First-principles data

1. antimony phosphide (SbP) (space group R3m), (0001)-oriented surface: r²SCAN+D4 specific surface energy 0.3 J/m2
2. chlorogermane (GeH3Cl) (space group Cmc21), (100)-oriented surface: r²SCAN+rVV10 ionization potential 7.3 eV